## LaPS4 in P21/m
r²SCAN+rVV10 results
calculated Eg (direct): 1.74 eV

## Rb2YBiS4 in P2/m
r²SCAN+rVV10 results
calculated Eg (direct): 2.59 eV
calculated Eg^SOC: 1.88 eV

## γ-palladium(II) chloride
HSE results
calculated Eg (direct): 2.46 eV
calculated Eg^SOC: 2.08 eV

## monoclinic (H₃O)Cl·H₂O in P2₁/c, #14
HSE results
calculated Eg (direct): 6.75 eV
calculated Eg^SOC: 6.74 eV